Zr₅Ni₄Al (space group P4/m), -1.6% [110] uniaxial strain
functional: DFT (PBEsol)
density of states within about 0.2 eV of the Fermi level: 0.717 states/eV per atom
energy relative to the unstrained cell: 1.654 meV/atom
uniaxial stress, positive in tension: -1.819 GPa

Ba₃Pb₂Ge₂ (space group Immm)
functional: SCAN+rVV10
density of states within about 0.2 eV of the Fermi level: 0.573 states/eV per atom